Simulation summary

- orthorhombic Ba2Bi4Cd3 [Cmce, no. 64]: r²SCAN+rVV10 energy of formation -0.60 eV/atom
- La4PdAl [P21/m]: r2SCAN meta-GGA mean Bader charge (La) 0.84 e, mean Bader charge (Pd) -1.79 e, mean Bader charge (Al) -1.59 e
- orthorhombic Hf2Ti [Pnma, no. 62]: r2SCAN meta-GGA field gradient Vzz (Ti) 2.39 ×10²¹ V/m², field gradient's asymmetry (Ti) 0.30, quadrupole coupling size (Ti) 14.3 MHz, highest NQR line (Ti) 3.03 MHz
- monoclinic F4MnRb [P21/c, no. 14]: r²SCAN+U hole mass (along b) 2.8 m_e, hole mass (along c) 3.1 m_e
- orthorhombic AgCl4KNa2 [Cmcm, no. 63]: r²SCAN+rVV10 electron density of states mass 0.48 m_e, effective density of conduction states at 300 K 8.3e+18 per cm³, distance to the next conduction band 0.53 eV, hole mass 3.3 m_e, hole density of states mass 6.6 m_e, effective density of valence states at 300 K 4.2e+20 per cm³
- Co2Sn3 [P63/mmc]: r2SCAN meta-GGA states at the Fermi level 0.34 per eV per atom
- C20H26CoF8N4O10 [P-1]: r²SCAN+rVV10 electrons per atom (filled shells, C 2p) 2.3, band centre from the valence band top (filled shells, C 2p) -6.74 eV, electrons per atom (filled shells, O 2p) 4.8, band centre from the valence band top (filled shells, O 2p) -4.81 eV, electrons per atom (filled shells, F 2p) 5.1, band centre from the valence band top (filled shells, F 2p) -7.17 eV
- monoclinic Mo2V2W3 [C2/m, no. 12]: r2SCAN meta-GGA energy of formation -0.09 eV/atom
- triclinic AuCu3F8 [P-1, no. 2]: r2SCAN meta-GGA nearest neighbours (Cu–F) 1.87 Å, nearest neighbours (Au–F) 2.06 Å
- triclinic C20H22F4I2N4O2 [P-1, no. 2]: r²SCAN+rVV10 quadrupole coupling size (I) 2015 MHz, highest NQR line (I) 604 MHz
- perovskite-type BEuRh3: r²SCAN+U Curie temperature 162 K, mean field temperature 183 K, Curie Weiss temperature 183 K, magnon bandwidth 18 meV
- triclinic C8H7N3O3S [P-1, no. 2]: r²SCAN+rVV10 electrons per atom (filled shells, C 2p) 2.8, band centre from the valence band top (filled shells, C 2p) -4.45 eV, electrons per atom (filled shells, H 1s) 0.7, band centre from the valence band top (filled shells, H 1s) -4.98 eV, electrons per atom (filled shells, O 2p) 4.7, band centre from the valence band top (filled shells, O 2p) -3.46 eV